{"formula": "bare copper(111) versus amorphous HfO2, OH coverage 6.7 nm⁻²", "case": "initial uptake of HfCl4 after the inhibitor trimethoxy(propyl)silane (100 Pa; a full layer wherever it stays), precursor gas at 10 Pa", "xc": "transition-state theory on r2SCAN+rVV10 (no better than guessing on published processes)", "remark": "this method missed its lab check on sticking probabilities; first steps on ideal surfaces, not a film's selectivity; one patch of a glass that a learned potential made; the limits are for a further step that takes 1 s or no time; this approach missed its lab check on selectivity", "lower bound on the base-10 logarithm of the uptake rate on Cu(111) relative to HfO2 at 150 °C": -2.7, "upper bound on log10 of the uptake-rate ratio, Cu(111) to HfO2, at 150 °C": 2.6}